Calculated properties

crystal, space group, case, theory, paramagnet's gap by DMFT [eV], paramagnet's largest lasting local moment along one axis by DMFT [μB], largest instantaneous local moment along one axis by DMFT [μB]
Fe6Hf3H8, "I41/a, no. 88", "double counting: fixed, bands: r2scan, kelvin: 600", "r²SCAN+DMFT at 600 K with a fixed double counting, paramagnetic", 0.0, 0.81, 1.93